Computed values

Li3Cd2Cl7 [Cmc21]
functional: r²SCAN
E_f: -1.69 eV per atom